First-principles data

## Ruddlesden-Popper Sr2TiO4 [I4/mmm], [100], [001] shear strain component = +4.5%
mBEEF results
E(ε) − E(0): 6.411 meV per atom
shear stress τ: 3.320 GPa

## trigonal Ga9NAs8 [P31m], +2.4% equibiaxial strain in (10-10), other strain components zero
PET-MAD-S 1.6+D3(BJ) (machine-learned potential) results
E(ε) − E(0): 12.58 meV per atom
mean in-plane normal stress in the tension-positive convention: 3.838 GPa